Simulation summary

Q: What does HSE06 ΔSCF on r2SCAN+rVV10 geometries give for an O atom (in C13H17HfO; bonded to C and Hf; accepting 2 H bonds from O) of the adsorbed product of the step O-H* + Hf(MeCp)2Me(OMe) → O-Hf(MeCp)2(OMe)* + CH4 on α-cristobalite SiO₂(101) surface with 4.9 single silanol groups per nm² (coverage 0.61 per nm²) (remark: its lab check passed, but had no case like this; the product may have lower forms)?
A: The O 1s core-electron binding energy (CEBE) from the adsorbate-free substrate's vacuum level on a scale anchored to one measured line is 537.05 eV and the binding energy offset of the oxygen 1s photoemission peak from the substrate's own peak is -0.91 eV.

Q: What does HSE06-D3(BJ)//r2SCAN+rVV10 give for the etch step *NH + HBr(g) → Br (on 1 Si) + *NH-H (HBr splitting its H-Br bond; once the site has reacted with 1 HBr) on clean (101̄0) face of beta-Si₃N₄ (1.32 nm² cell) (remark: not checked against measurements; a barrierless path may exist; other bonds change too)?
A: The energy barrier for the reverse reaction is 3.71 eV.

Task: estimate the ωB97M-V/SMD//B3LYP-D4 with 12 explicit outer waters result for the aqueous half-reaction [CrO3Cl]⁻ + 2 H2O + 3 H⁺ + 3 e⁻ ⇌ [CrCl(OH)3(H2O)2]⁻ (remark: the method's mean absolute error on like measurements is 0.19 V).
Answer: standard half-cell reduction potential versus SHE 1.50 V

Task: estimate the DD-r2SCAN result for Co_{Si} in 4H-SiC (in its lowest form at each charge) (remark: not checked against measurements).
Answer: relaxation volume for q = -2, EF at the VBM 5.4 Å3, relaxation volume (charge state -2, electron reservoir at the CBM) 4.5 Å3, strain derivative of the defect formation energy, dE_f/dε, for biaxial tension in the (001) plane, q = -2, EF at the VBM -78 meV/% and dE_f/dε (uniaxial stress ∥ [100], tensile ε > 0, q = -2, EF = E_VBM) -31 meV/%

Task: estimate the rev-vdW-DF2 on r2SCAN+rVV10 geometries result for one Mn atom on free-standing monolayer 1T-HfS2 with two S vacancies, one in each face and as close as they can be (remark: the same calculation in r2SCAN+rVV10 missed its lab check).
Answer: adsorption energy at the most stable site, relative to the isolated atom (positive = bound) 3.01 eV, ETS (through-sheet penetration, free atom = 0) -1.46 eV, energy change from an adatom on the pristine sheet to the most stable site -0.45 eV and transition-state energy for passing through the sheet, relative to an adatom on the pristine sheet 1.10 eV

Q: What does r2SCAN meta-GGA give for the Al_{Zn}–Mg_{Zn} pair in InGaZnO₄ [P2/m, monoclinic] (Ga and Zn ordered in rows, charge +1)?
A: The Bader partial charge q on one oxygen atom lying 3.3 Å from the defect center is -1.45 e, the net Bader charge of one oxygen atom located 3.5 Å from the center of the defect, for the lower-valued of 2 kinds of site there is -1.37 e, the O QTAIM charge (single atom, 3.5 Å from the defect centre, higher-valued of 2 site types there) is -1.30 e, the mean Bader charge on 2 Zn atoms at 3.6 Å from the defect centre is 1.33 e, the mean Bader charge on 3 Ga atoms at 4.3 Å from the defect centre is 1.93 e and the Bader partial charge q on one oxygen atom lying 4.8 Å from the defect center is -1.30 e.

Q: What does r2SCAN+rVV10 give for the reaction Mn(acac)2* + 2 H* (on O) → Mn vacancy holding 2 H + Mn(acac)2(g) at a top Mn atom (originally bonded to 5 O) on clean MnO(100) (1.35 nm² cell) (remark: not checked against measurements; a state may be metastable; a structure isn't fully relaxed)?
A: The desorption energy (E_des) of the etch product is 2.85 eV.

Q: What does HSE06 hybrid DFT give for B on Si's site next to interstitial Mn in diamond cubic Si [Fd-3m] (charge +1, spin 5/2, about C3v symmetry, nucleus: Si with 4 Si at 2.35 to 2.36 Å, 4.64 Å from the atom with the most spin, mean of 3 alike) (remark: the isotropic part lacks core polarization)?
A: The eigenvalue of A(²⁹Si) closest to zero is -1.31 MHz, the ²⁹Si A-tensor principal component of second-largest magnitude is -1.39 MHz and the largest-magnitude principal value of the ²⁹Si hyperfine tensor is -2.21 MHz.